First-principles data

Compound	Symmetry	Method	Result
La₈IrAg₂	#12	DFT-r2SCAN	interband contribution to ε_2 at 0.5 eV 84; interband contribution to ε_2 at 0.75 eV 64; interband contribution to ε_2 at 1 eV 49; interband contribution to ε_2 at 1.25 eV 42; interband contribution to ε_2 at 1.5 eV 36; interband contribution to ε_2 at 2 eV 21
Ca3Mg2Sb4	C2/m	r2SCAN+rVV10	interband contribution to ε_2 at 3 eV 16; interband contribution to ε_2 at 5 eV 8.4